Computed values

When InAl5As3Sb3 (P3m1, trigonal) (-1% biaxial strain in the (11-20) plane) is calculated with PET-OMAD-S (machine-learned potential), the total energy per atom referenced to zero strain is 1.877 meV/atom and the mean in-plane normal stress in the tension-positive convention is -1.130 GPa.
When Mg2LaAs2 (magnesium lanthanum arsenide) (P-3m1, trigonal) is calculated with PET-OMat-S (machine-learned potential), the lowest zone-centre optic mode frequency (negative when imaginary) is 113.6 cm^-1.
When In3GaSb4Se4 (Cm) is calculated with r2SCAN+D3(BJ), the formation energy from the elements is -0.41 eV per atom.
When ordered Cd0.75Zn0.25Se0.25Te0.75 (Cm, monoclinic) is calculated with DFT (r2SCAN), the me* is 0.10 m_e.